Calculated properties

According to ωB97X-D3(BJ), gaseous Zr(OMe)4(PH3)⁻ (doublet, anion of: tetramethoxo(phosphine)zirconium) (remark: the ion is at best metastable) has a largest O–Zr–P bond angle of 142 degrees.